Computed values

1. Cu (Fm-3m), Al on Cu's site: RPBE on r2SCAN geometries (remark: not checked against measurements) dissolution energy of Al, referenced to bulk Al -0.63 eV
2. gas-phase dissociation InCl(OiPr)⁻ → In(OiPr) + Cl⁻: ωB97M-V//ωB97X-D3(BJ) (remark: not checked against measurements) ΔE of dissociation at 0 K 1.47 eV
3. clean (001) surface of monoclinic HfO2, ordered monolayer of the phosphonic acid C12H27O3P (R-PO(OH)2 → RPO3H* + H*, R = dodecyl, H* on a surface anion): BEEF-vdW on rev-vdW-DF2 geometries (remark: this kind of calculation missed its lab check; at one density or more, includes a rearrangement of the surface; at one density or more, protons moved, so the layer isn't quite the equation's product) molecular surface concentration (2.53 or 3.79, whichever has the lower energy per molecule) 2.53 molecules/nm²
4. aqueous cleavage of the Si-N bond of Si(SiH3)(NH2)2-NHSiH3 (a cluster model of silicon-rich nitride) by HF, 3 additional explicit H₂O, etchant at 1 mol L⁻¹, associative reaction path: PBE0-D3(BJ)/SMD//B3LYP-D4 (remark: this method missed its lab check; the change with temperature is unreliable; probably overstates the barrier, as another protonated group would leave first; ωB97M-V's Si-N barriers are far below those from measured etch rates) log10 of the pseudo-first-order Eyring rate constant per bond in s⁻¹ at 80 °C and 1 mol/L etchant 2.0
5. amorphous InGaZnO4 generated with a cooling rate of 270 K/ps, In atom (bonded to 5 O and 1 H; to 6 O without the defect; 2.02 Å from the defect) at an O vacancy holding one H (charge -1; as H on metal; the missing O was bonded to 2 In and 1 Ga; nearest metals Zn at 1.5 Å, In at 1.9 Å, Zn at 2.1 Å, Zn at 2.6 Å and Ga at 3.0 Å): HSE06 on r2SCAN geometries (remark: such values missed their lab check, which had only other elements; a learned potential made the glass; metals trap two of the electrons, and in HSE06 such forms are almost never as stable as charge +1; includes a lasting rearrangement of the glass) ¹¹⁵In quadrupolar coupling constant C_Q 202 MHz
6. Ru (P63/mmc), free-standing 0.64 nm thick (0001) film, 3 atomic layers, with 7.9 F atoms/nm² adsorbed in an ordered layer on the top face: RPBE on rescaled r2SCAN geometries Fermi-level DOS normalized per conductor atom 0.817 states/(eV atom)
7. two-atom system of uncharged Ti and Nb in free space, head-on impact, CM-frame energies, lowest electronic state obtained: scalar-relativistic MP2 (remark: not checked against measurements; far from CCSD(T), as second order isn't enough) internuclear separation at closest approach for E = 1 eV 1.512 Å, internuclear separation at closest approach for E = 3 eV 1.475 Å, internuclear separation at closest approach for E = 10 eV 1.375 Å, internuclear separation at closest approach for E = 30 eV 1.228 Å
8. ferroelectric Pca2_1 Hf0.5Zr0.5O2(001) film sandwiched between Ti-terminated TiN(111) electrodes under short-circuit conditions, 8 cation planes thick, ordered alloy, at +2% biaxial strain, rock-salt TiN strained to fit the film, abrupt single-domain model, polarization counted from cubic fluorite: r2SCAN+rVV10 (remark: the same calculation in HSE06 missed its lab check; a band edge is near the Fermi level in r2SCAN+rVV10, so carriers may spill into the film) electron SBH at the interface on the tail side of the polarization vector 0.75 eV, electron Schottky barrier height with polarization pointing toward the interface 0.25 eV, hole barrier Φh at the interface with negative bound polarization charge 3.84 eV, depth of the valence-band maximum below the electrode Fermi level (P toward the interface) 4.34 eV
9. one Mo atom on free-standing monolayer 1H-MoTe2 with one Mo vacancy: rev-vdW-DF2 on r2SCAN+rVV10 geometries (remark: not checked against measurements; leaving the opening costs more) penetration barrier through the sheet from the most stable site 7.39 eV
10. N vacancy in the near-interface region of Si3N4 on polar-face GaN, 3.3 Å into the GaN from interface 2, the N face, (000-1), of GaN against Si3N4, at a site bonded to 4 Ga, Fermi level at the VBM of GaN, against N2 molecules: r2SCAN (remark: one site in one model; not checked against measurements) E^f (q = +3) 1.34 eV, E^f (q = +2) 1.43 eV, E^f (q = +1) 1.53 eV, E^f (q = 0) 3.78 eV, E^f (q = -1) 6.18 eV
11. NH on S's site in free-standing monolayer 1T-HfS2: dielectric-dependent range-separated hybrid r2SCAN most stable charge state for EF at midgap 0.00 e, only stable defect charge 0.00 e
12. a 5-atom Ru cluster on bare RuO2(110), lowest form found, unreacted with the surface: r2SCAN+rVV10 (remark: this method missed its lab check; the slab's magnetism may be an artefact) average adatom–adatom binding energy per atom of the cluster, isolated-adatom reference (positive = attractive) 1.40 eV, single-atom removal energy, referenced to an isolated adatom on the surface 1.46 eV, energy per atom above the bulk-metal reference 1.69 eV, binding energy per atom relative to free atoms (positive = bound) 4.98 eV